DFT results

KTaSiS5 (space group P1) | r2SCAN+rVV10 | total (electronic + ionic) dielectric constant: 17
tetragonal KNbN₂ (space group I-42d), temperature: 300, bands: hse06, carriers: holes, doping: 19 | derived from HSE06 and from r2SCAN's bands fitted to HSE06's (with spin-orbit coupling) | theoretical SOC-corrected band gap: 3.18 eV
monoclinic TeSeO₄ (space group P2₁) | r2SCAN+rVV10 | theoretical E_g^dir: 3.41 eV
Cu2AuTaSe4 (space group P-42m) | r2SCAN | electron DOS mass: 0.601 mₑ | lightest principal electron mass: 0.642 mₑ | effective electron mass m_n* in the direction of largest mass: 0.685 mₑ | energy separation to the next conduction band at the CBM: 0.50 eV | hole DOS mass: 1.335 mₑ | hole effective mass in the lightest direction: 0.504 mₑ
CuPt2S4 (space group P2/m) | r2SCAN | V/N: 18 Å³/atom
ThCr2Si2-type LaIr₂Si₂ | r2SCAN | formation energy from the elements: -1.1 eV per atom
phenakite-type beryllium phosphorus nitride | r2SCAN | theoretical band gap: 4.7 eV
Na2BeCl4 (space group Pc) | r2SCAN | ρ_calc: 2.01 g/cm3 | ΔE vs. competing phases: 49 meV atom⁻¹
monoclinic Hg₅As₂I₄ (space group Cc) | r2SCAN+rVV10 | electron effective mass m*: 0.13 mₑ
trigonal Cs₂W₂O₇ (cesium ditungstate) (space group P-3m1) | r2SCAN, of the electrons alone, at long wavelengths | refractive index n: 1.520 | optical birefringence: 0.048
hexagonal Ba₅In₅Bi (space group P-6m2) | PBE | net magnetization: 0.0 Bohr magnetons per atom
trigonal CaGe₂As₂S₂ (space group P-3m1) | a calculation of masses (PBEsol's bands fitted to HSE06's, without spin-orbit coupling) | assured electron density-of-states effective mass (HSE06): 0.14 mₑ | HSE06 limited electron DOS mass: 0.14 mₑ